With r2SCAN, we obtain for MoMn2B4 (space group Immm) a calculated band gap of 0.00 eV.

Calculations on CuFeInO4 (space group P2/m) with r²SCAN+U+rVV10 yield a density of 6.11 g/cm³ and an energy above competing phases of 49 meV/atom.

Calculations on Th2FeC2 (space group I4/mmm) with r2SCAN yield a net magnetic moment of 0.00 μB/atom.

Calculations on Sc2OsCd (space group Pm-3m) with r²SCAN+rVV10 yield a density of 8.75 g/cm³, an energy above competing phases of 38 meV/atom, a cohesive energy of 5.03 eV/atom and a states at Fermi level of 0.48 per eV per atom.

Calculations on MnCo3 (space group Immm) with r2SCAN yield a shear modulus of 111 GPa and a Young's modulus of 276 GPa.

With r2SCAN, we obtain for ZrO2 (space group C2/m) a shear modulus of 48 GPa and a Young's modulus of 133 GPa. Experimentally, ZrO2 (monoclinic, P21/c) has a shear modulus of 97 GPa (polycrystal, extrapolated to zero porosity). Experimentally, ZrO2 (phase not stated) has a Young's modulus of 210 GPa (ceramic, sintered).

Calculations on W2RhZn (space group P4/nmm) with r2SCAN yield a volume of 14.7 Å³/atom.

Calculations on Gd4O5 (space group P-3m1) with r2SCAN yield a formation energy of -3.39 eV/atom.

Calculations on the (10-11) surface of Zr2AlN (space group P63/mmc) with r2SCAN yield a surface energy of 1.74 J/m2.

With r²SCAN+rVV10, we obtain for W9Se13S17 (space group P1) a density of 6.05 g/cm³, an energy above competing phases of 30 meV/atom and a cohesive energy of 4.77 eV/atom.

Calculations on NiGa2Sb3 (space group P4/mmm) with r²SCAN+rVV10 yield a net magnetic moment of 0.00 μB/atom.

Calculations on Mg2SnS4 (space group I-42d) with r²SCAN+rVV10 yield a density of 3.29 g/cm³, an energy above competing phases of 58 meV/atom and a cohesive energy of 3.91 eV/atom. In experiments on Mg2SnS4 (orthorhombic, Pnma), the density is 3.237 g/cm³ (single crystal, calculated from X-ray cell).

With r²SCAN+U, we obtain for CaFe2(CO3)4 (space group R-3) a density of 3.21 g/cm³.

With r2SCAN, we obtain for Sr7Tc8O24 (space group Pm-3m) a volume of 12.5 Å³/atom.

Calculations on CoPt2Te4 (space group P-3m1) with r²SCAN+rVV10 yield a largest atomic moment of 2.09 μB and a size of the spin polarisation at Fermi level of 20 %.

Calculations on LaCr3Sn (space group P2_1/m) with r2SCAN yield a net magnetic moment of 0.00 μB/atom.